Calculated properties

At the r2SCAN meta-GGA level, As substituting for Si at the Σ5 (001) twist grain boundary in diamond-cubic Si (substituting on the most compressed Si site, charge +1, one solute atom per 1.48 nm²) (remark: not checked against measurements; no finite-size charge correction) shows a segregation energy ΔE_seg from a bulk Si substitutional site (negative if bound) of -0.17 eV.